DFT results

interstitial O in amorphous InGaZnO4 (cooled at 3 K/ps), at a site where it rests at charge 0 as a peroxide ion, with O bonded to Zn at 2.08 Å, Ga at 2.20 Å, Zn at 2.21 Å, and O bonded to Ga at 1.93 Å, In at 2.20 Å / DD-PBE0 (remark: a learned potential made the glass; not checked against measurements, and a related check on crystals missed; a single hole may be bound too weakly; one site in one model; includes a lasting rearrangement of the glass) / (1−/2−) CTL below the CBM: 1.78 eV / (1−/2−) CTL above the VBM: 1.65 eV